First-principles data

r²SCAN gives Ca2Ga6Al (P-3m1) a hyperbolic bandwidth of 0.00 eV and an average interband ε₂ between 800 and 2500 nm of 60.
r²SCAN gives fluoborite (Mg3BO3F3) a B/G of 1.74, a longitudinal acoustic velocity of 8.27 km s⁻¹, a transverse speed of sound of 4.72 km s⁻¹, a Debye sound velocity v_D of 5.24 km s⁻¹, a Debye temperature θ_D of 716 K and a minimum lattice thermal conductivity of 2.1 W/(m·K).
r2SCAN+rVV10 gives Ag3SbTe3 (R-3) an electron density-of-states effective mass of 0.89 m_0, an effective density of states in the conduction band at 300 K of 2.1e+19 cm⁻³, a gap to the next-higher conduction band of 0.25 eV, a hole mass of 0.39 m_0, a density-of-states mass m_d* for holes of 1.4 m_0 and a valence-band effective DOS at 300 K of 4e+19 cm⁻³.
r²SCAN predicts that CoRuRh6 (P4/mmm) has a total magnetic moment per atom of 0.0 Bohr magnetons per atom.
r²SCAN gives Ir2FeTi (P4/mmm) a real relative permittivity (n² − k²) at 633 nm of 15 and an imaginary relative permittivity (2nk) at 633 nm of 30.
r²SCAN predicts that IrPtZnAl (P4mm) has a number of 5d electrons per iridium atom in filled states of 8.3, an occupied Ir 5d band center relative to the Fermi level of -3.38 eV, a number of 5d electrons per platinum atom in filled states of 9.2, an occupied Pt 5d band center relative to the Fermi level of -4.15 eV, a number of 3d electrons per zinc atom in filled states of 10 and an occupied Zn 3d band center relative to the Fermi level of -7.68 eV.
HSE06 gives MnRb3H8 (P63mc) a computed E_g (direct) of 3.52 eV.
r²SCAN predicts that RhMnGe (Pnma) has a ρλ along the worst axis of 27.7 ×10⁻¹⁶ Ω m² and a transport spin polarization P_t of 53 %.